DFT results

Task: estimate the an optimally tuned hybrid (PBE-based) result for ErMoO4Br (P-1) (remark: 4f levels left out).
Answer: calculated excess of the least direct gap over the band gap, by the optimally tuned hybrid 0.30 eV, tuned share of exact exchange at short range 49.2 % and spread of the Wannier function that it's tuned on 1.76 Å²

Task: estimate the an optimally tuned hybrid (PBE-based, with a spin-orbit correction) result for Ba2Ag2Se3 (No. 166).
Answer: calculated excess of the least direct gap over the band gap, by the optimally tuned hybrid 0.00 eV

Q: What does an optimally tuned hybrid (PBE-based, with a spin-orbit correction) give for chalcopyrite CuGaS2 (I-42d)?
A: The calculated excess of the least direct gap over the band gap, by the optimally tuned hybrid is 0.00 eV.

Task: estimate the an optimally tuned hybrid (PBE-based, with a spin-orbit correction) result for ordered Cs0.5K0.5ClO4 (No. 166).
Answer: calculated excess of the least direct gap over the band gap, by the optimally tuned hybrid 0.00 eV

Task: estimate the an optimally tuned hybrid (PBE-based, with a spin-orbit correction) result for CaCd2As2 (No. 164).
Answer: calculated excess of the least direct gap over the band gap, by the optimally tuned hybrid 0.00 eV

Task: estimate the an optimally tuned hybrid (PBE-based, with a spin-orbit correction) result for β-Y2Si2O7.
Answer: calculated excess of the least direct gap over the band gap, by the optimally tuned hybrid 0.00 eV

Q: What does an optimally tuned hybrid (PBE-based, with a spin-orbit correction) give for AgCd2AlTe4 (No. 121)?
A: The calculated excess of the least direct gap over the band gap, by the optimally tuned hybrid is 0.00 eV.

Q: What does an optimally tuned hybrid (PBE-based) give for alpha-BeO?
A: The calculated excess of the least direct gap over the band gap, by the optimally tuned hybrid is 0.00 eV, the tuned share of exact exchange at short range is 36.7 % and the spread of the Wannier function that it's tuned on is 0.81 Å².

Task: estimate the an optimally tuned hybrid (PBE-based, with a spin-orbit correction) result for chalcopyrite AgGaS2 (No. 122).
Answer: calculated excess of the least direct gap over the band gap, by the optimally tuned hybrid 0.00 eV

Task: estimate the an optimally tuned hybrid (PBE-based, with a spin-orbit correction) result for CaLa2S4 (No. 122).
Answer: calculated excess of the least direct gap over the band gap, by the optimally tuned hybrid 0.00 eV

Q: What does an optimally tuned hybrid (PBE-based, with a spin-orbit correction) give for ordered Sr0.25Ca0.75HfO3 (No. 6)?
A: The calculated excess of the least direct gap over the band gap, by the optimally tuned hybrid is 0.00 eV.

Task: estimate the an optimally tuned hybrid (PBE-based) result for CaAl2P2 (No. 194).
Answer: calculated excess of the least direct gap over the band gap, by the optimally tuned hybrid 1.60 eV, tuned share of exact exchange at short range 24.6 % and spread of the Wannier function that it's tuned on 3.07 Å²

Q: What does an optimally tuned hybrid (PBE-based, with a spin-orbit correction) give for Sr2YTaO6 (No. 87)?
A: The calculated excess of the least direct gap over the band gap, by the optimally tuned hybrid is 0.03 eV.

Task: estimate the an optimally tuned hybrid (PBE-based, with a spin-orbit correction) result for AgMg2InTe4 (No. 121).
Answer: calculated excess of the least direct gap over the band gap, by the optimally tuned hybrid 0.00 eV

Q: What does an optimally tuned hybrid (PBE-based, with a spin-orbit correction) give for ordered AgInTe1.5S0.5 (No. 5)?
A: The calculated excess of the least direct gap over the band gap, by the optimally tuned hybrid is 0.00 eV.

Task: estimate the an optimally tuned hybrid (PBE-based, with a spin-orbit correction) result for GaGeO3 (No. 162).
Answer: calculated excess of the least direct gap over the band gap, by the optimally tuned hybrid 0.08 eV

Q: What does an optimally tuned hybrid (PBE-based, with a spin-orbit correction) give for AgScW2O8 (P2/c)?
A: The calculated excess of the least direct gap over the band gap, by the optimally tuned hybrid is 0.28 eV.

Q: What does an optimally tuned hybrid (PBE-based, with a spin-orbit correction) give for petedunnite (CaZnSi2O6) (No. 15)?
A: The calculated excess of the least direct gap over the band gap, by the optimally tuned hybrid is 0.20 eV.

Q: What does an optimally tuned hybrid (PBE-based, with a spin-orbit correction) give for Bi3SbO7 (No. 2)?
A: The calculated excess of the least direct gap over the band gap, by the optimally tuned hybrid is 0.09 eV.

Task: estimate the an optimally tuned hybrid (PBE-based, with a spin-orbit correction) result for Li3PaSe4 (No. 13).
Answer: calculated excess of the least direct gap over the band gap, by the optimally tuned hybrid 0.04 eV

Task: estimate the an optimally tuned hybrid (PBE-based, with a spin-orbit correction) result for Mg2HgCdTe4 (I-42m).
Answer: calculated excess of the least direct gap over the band gap, by the optimally tuned hybrid 0.00 eV

Q: What does an optimally tuned hybrid (PBE-based, with a spin-orbit correction) give for Cs2AuPS4 (Pbcm)?
A: The calculated excess of the least direct gap over the band gap, by the optimally tuned hybrid is 0.00 eV.

Task: estimate the an optimally tuned hybrid (PBE-based, with a spin-orbit correction) result for BaGe4O9 (No. 150).
Answer: calculated excess of the least direct gap over the band gap, by the optimally tuned hybrid 0.00 eV

Task: estimate the an optimally tuned hybrid (PBE-based) result for Li3OCl (Pm-3m).
Answer: calculated excess of the least direct gap over the band gap, by the optimally tuned hybrid 0.00 eV, tuned share of exact exchange at short range 33.2 % and spread of the Wannier function that it's tuned on 2.44 Å²